DFT results

Task: estimate the r²SCAN+U result for LaMn3Rh4O12 (Im-3) (remark: has imaginary modes; without LO-TO splitting).
Answer: highest-frequency Γ mode without LO–TO splitting 659 cm-1

Q: What does DFT (r2SCAN) give for Ba2SiN2 (Cmce) (remark: without LO-TO splitting)?
A: The highest-frequency Γ mode without LO–TO splitting is 852 cm-1.